Simulation summary

compound  space group  system  theory  result
orthorhombic TaScB2  Pmn2_1, no. 31  uniaxial strain ∥ [010]: -1.5%  PET-MAD-S 1.6 (machine-learned potential)  energy relative to the unstrained cell 2.859 meV/atom; uniaxial stress, positive in tension -5.162 GPa
wurtzite InN  P6_3mc, no. 186  +1.5% strain along the [1-100] axis, no transverse cell relaxation  LDA  energy relative to the unstrained cell 2.459 meV/atom; uniaxial stress, positive in tension 3.333 GPa
CuPt-type In0.5Ga0.5As  -  +0.8% (0001) biaxial strain  PET-OMat-S (machine-learned potential)  energy relative to the unstrained cell 1.189 meV/atom; mean in-plane stress, positive in tension 0.882 GPa
hexagonal MoFe2  P6_3/mmc, no. 194  +3% biaxial strain in (10-10), no Poisson relaxation  EAM (force field)  energy relative to the unstrained cell 34.77 meV/atom; mean in-plane stress, positive in tension 13.55 GPa